We ran r2SCAN on trigonal InS6Ta2 (#164) and found that its average imaginary part of the interband relative permittivity (800–2500 nm) is 8.4.

When Li3AgU2Te6 (C2/m) is calculated with r2SCAN+rVV10 shifted to the HSE06 gap, the computed excess of the optical onset over the energy gap is 0.06 eV, the direct absorption edge (α = 10 μm⁻¹) is 1.38 eV, the coefficient of direct absorption for 589 nm light is 14 per μm and the theoretical maximum power conversion efficiency of a 0.5 μm thick solar cell from direct absorption is 31.6 %.

We ran r2SCAN on RuRh5Pt2 (I4/mmm) and found that its interband imaginary permittivity ε″ at 0.5 eV is 269, its interband imaginary permittivity ε″ at 0.75 eV is 130, its interband imaginary permittivity ε″ at 1 eV is 79, its interband imaginary permittivity ε″ at 1.25 eV is 55, its interband imaginary permittivity ε″ at 1.5 eV is 45 and its interband imaginary permittivity ε″ at 2 eV is 31.

When monoclinic Ca4Se5Sn (#12) is calculated with r2SCAN+rVV10, the average QTAIM atomic volume of Ca is 13.9 Å3, the average QTAIM atomic volume of Sn is 23.3 Å3 and the average QTAIM atomic volume of Se is 36.6 Å3.

When RbMoCl6 (C2/c) is calculated with r2SCAN+U+rVV10 shifted to the HSE06 gap, the n(0) is 2.25, the optical permittivity ε_opt is 5.05, the refractive index n (λ = 589 nm) is 2.78, the zero-frequency electronic birefringence Δn(0) is 0.108, the optical birefringence at 589 nm is 0.387 and the direct absorption edge (α = 1 μm⁻¹) is 1.46 eV.

We ran r2SCAN+rVV10 on Tl2GaSnSe4 (C2) and found that its V/N is 27.8 Å3/atom.

We ran r2SCAN on rhombohedral Mo7V (#166) and found that its occupation n_3d per V atom is 3.8, its occupied V 3d band center relative to the Fermi level is -1.88 eV, its occupation n_4d per Mo atom is 5.2 and its occupied Mo 4d band center relative to the Fermi level is -2.83 eV.

When cubic PaPt5 (#216) is calculated with r2SCAN, the single-crystal elastic constant C11 is 337 GPa, the single-crystal elastic constant C12 is 191 GPa and the single-crystal elastic constant C44 is 110 GPa.